Computed values

We ran DFT-r2SCAN on D8m pentatungsten trisilicide (crystal structure from r2SCAN) and found that its G/A (ballistic) across (001) is 0.428 ×10¹⁵ S/m², its G/A (ballistic) across (100) is 0.495 ×10¹⁵ S/m², its G/A (ballistic) across (110) is 0.474 ×10¹⁵ S/m², its G/A (ballistic) across (101) is 0.456 ×10¹⁵ S/m² and its G/A (ballistic) across (111) is 0.464 ×10¹⁵ S/m².

When AlH(Me-amd) adsorbed on the Cu(111) surface (Me-amd: N,N'-dimethylacetamidinate) is calculated with RPBE//rev-vdW-DF2 (remark: the same calculation in rev-vdW-DF2 missed its lab check), the energy of formation from Al(s), CH4(g), NH3(g) and H2(g) is 4.21 eV.